Calculated properties

crystal; space group; system; theory; remark; result
CaF2; Fm-3m; Na on Ca's site next to interstitial F, in its lowest form at each charge; DFT-HSE06; not checked against measurements; "transition level above valence band (+1/0) 0.83 eV; pressure coefficient of the transition level's height above the valence band (+1/0) -16 meV/GPa; pressure coefficient of the transition level's depth below the conduction band (+1/0) 92 meV/GPa"
V_S–W_Hf defect complex in free-standing 1L 1T-HfS2; -; -; DFT-HSE06; such values missed their lab check; "transition level above valence band (+2/+1) 0.81 eV; transition level below conduction band (+2/+1) 1.38 eV; transition level relative to the vacuum level (+2/+1) -6.25 eV; transition level above valence band (+1/0) 1.75 eV; transition level below conduction band (+1/0) 0.43 eV; transition level relative to the vacuum level (+1/0) -5.31 eV"
cubic La2O3; Ia-3, no. 206; B-for-O substitution; r2SCAN with HSE06 band edges; "r2SCAN misplaces the host's 4f levels; the host's gap may be too narrow"; "transition level above valence band (+2/0) 3.94 eV; transition level below conduction band (+2/0) 0.98 eV; transition level above valence band (0/-1) 4.16 eV; transition level below conduction band (0/-1) 0.76 eV"
Zn4SeS3; P-43m, no. 215; As-for-Zn substitution, an ordered alloy; DD-RSH-CAM; -; "transition level above valence band (+1/0) 2.27 eV; transition level below conduction band (+1/0) 1.44 eV; transition level above valence band (0/-1) 2.88 eV; transition level below conduction band (0/-1) 0.82 eV"
Si2CN4; Aea2, no. 41; Ru-for-C substitution; DFT-HSE06; "less sure for a partly filled d or f shell; a charge may not be stable; the carriers may be the host's own; the host's gap may be too narrow"; "transition level above valence band (+2/+1) 0.04 eV; transition level below conduction band (+2/+1) 5.74 eV"
c-In2O3; -; Sn-for-In substitution paired with a vacancy on the O sublattice, on the In site with 6 O neighbours at a mean 2.19 Å, net spin 0 μB at charge +3 and 1 μB at charge +2; DD-r2SCAN; "one charge is never the lowest (negative U); the pair isn't bound at some charges"; "transition level above valence band (+3/+2) 2.72 eV; transition level below conduction band (+3/+2) 0.80 eV"
4H-SiC; -; Al-for-Si substitution paired with an Al-for-Si substitution, on the quasi-cubic site of Si and the quasi-cubic site of Si, net spin 2 μB at charge 0 and 1 μB at charge -1, in a metastable form at charge -1; DFT-HSE06; the spin is unsure; "transition level above valence band (0/-1) 0.13 eV; transition level below conduction band (0/-1) 3.01 eV"
β-Ga2O3; C2/m; P on O's site, on the O site with 3 Ga neighbours at a mean 1.91 Å, net spin 1 μB at charge 0 and 0 μB at charge -1; DFT-r2SCAN; "one charge is never the lowest (negative U); this method missed its lab check"; "transition level above valence band (0/-1) 1.98 eV; transition level below conduction band (0/-1) 1.04 eV"